{"formula": "restructured a-SiO2 with F after adsorption of 1.4 HF molecules per nm²", "case": "reaction HF(g) → HF(surface, split or whole), A = 1.45 nm² per surface cell", "xc": "rev-vdW-DF2//r2SCAN+rVV10", "remark": "not checked against measurements; a rebuilt layer, which a real surface needn't reach; one patch of a glass that a learned potential made", "mean reaction energy (from zero up to this coverage) [eV]": -0.84, "mean reaction energy (from 0.7 per nm² up to this coverage) [eV]": -0.72}
{"formula": "InGaZnO4 in the amorphous phase", "case": "O atom (neighbours Ga at 1.84 Å (which has 4 O), Ga at 1.89 Å (5 O), In at 2.14 Å (6 O)), quenched sample no. 7, free of defects, convolved with a 1 eV broadening function, energies calibrated on the observed peak of ZnO", "xc": "r2SCAN with half a core hole", "remark": "not checked against measurements; a learned potential made the glass", "peak cross-section of the O K-edge absorption (1st of 3 peaks) [Mb]": 1.14, "peak cross-section of the O K-edge absorption (2nd of 3 peaks) [Mb]": 1.12, "peak cross-section of the O K-edge absorption (3rd of 3 peaks) [Mb]": 0.74}